DFT results

When NaRaSeF (P4/nmm, no. 129) is calculated with HSE06, the volume is 25.8 A^3/atom. When K2CrIr3As4 (C222, no. 21) is calculated with r²SCAN, the computed band-gap energy is 0.00 eV. We ran r²SCAN on CsPdGaSe3 (Cmcm, no. 63) and found that its volumetric mass density is 4.33 g/cc, its decomposition energy (negative if stable) is 89 meV per atom and its E_coh is 3.35 eV atom⁻¹. We ran HSEsol on RaBaTi2Se6 (Pmn21) and found that its volume is 25.6 A^3/atom. When Lu3Pt3AlSi2 (P-62m, no. 189) is calculated with PBE, the volumetric mass density is 12.31 g/cc, the decomposition energy (negative if stable) is 45 meV per atom, the E_coh is 5.75 eV atom⁻¹ and the density of states at the Fermi energy is 0.40 per eV per atom. We ran r²SCAN+rVV10 on NaC10 (Cmmm, no. 65) and found that its volume is 10.7 A^3/atom. When SrHgSbH (P3m1, no. 156) is calculated with r²SCAN, the volume is 24.0 A^3/atom. When KLi2FeF6 (I4mm, no. 107) is calculated with r²SCAN+U, the net spin moment is 0.00 μ_B/atom. We ran r²SCAN+U on CoWO4·H2O (C2/m, no. 12) and found that its enthalpy of formation is -1.64 eV atom⁻¹. When Hf2FeNi (Fm-3m, no. 225) is calculated with r²SCAN, the net spin moment is 0.36 μ_B/atom. We ran PBE on SrNiBN (P4/nmm, no. 129) and found that its enthalpy of formation is -0.73 eV atom⁻¹. We ran r²SCAN on BaSc2OF6 (Cmmm, no. 65) and found that its volume is 14.0 A^3/atom. We ran r²SCAN+rVV10 on NaZn4Sb3 (P-6m2, no. 187) and found that its net spin moment is 0.00 μ_B/atom. We ran RPBE against the same mixture on KNi2Se2 (I4/mmm, no. 139) (compare: mixture) and found that its RPBE formation energy with respect to the mixture of competing phases is 74 meV per atom. We ran r²SCAN+U, with Eu²⁺ and U = 5 eV on Eu3PI3 (Cc, no. 9) and found that its energy position of the first unoccupied 4f state from r²SCAN+U is 9.2 eV and its position of the highest occupied 4f level (r2SCAN+U) is -1.2 eV. When P2H4S2 (C2/c, no. 15) is calculated with r²SCAN+D4, the volumetric mass density is 1.53 g/cc and the decomposition energy (negative if stable) is 110 meV per atom. When La3Re2O10 (C2/m, no. 12) is calculated with r²SCAN, the enthalpy of formation is -2.85 eV atom⁻¹. When Nb12Re5S2 (I4/mmm, no. 139) is calculated with r²SCAN+rVV10, the volumetric mass density is 11.09 g/cc, the E_coh is 7.14 eV atom⁻¹ and the density of states at the Fermi energy is 0.38 per eV per atom. We ran r²SCAN+rVV10 on LiBaInSb2 (I-4m2, no. 119) and found that its volumetric mass density is 5.61 g/cc, its decomposition energy (negative if stable) is -24 meV per atom and its E_coh is 3.25 eV atom⁻¹. We ran PBE on CsScSe2 (R-3m, no. 166) and found that its volumetric mass density is 4.70 g/cc and its E_coh is 4.09 eV atom⁻¹. We ran HSE06 on GdU2O5F (Imm2, no. 44) and found that its net spin moment is 0.33 μ_B/atom. When Hf6Rh16Si7 (Fm-3m, no. 225) is calculated with r²SCAN, the net spin moment is 0.00 μ_B/atom. When Li13N3S2 (Amm2, no. 38) is calculated with HSE06, the computed band-gap energy is 2.37 eV. When SrZr2SnS6 (Pmc2_1, no. 26) is calculated with r²SCAN, the computed band-gap energy is 1.00 eV.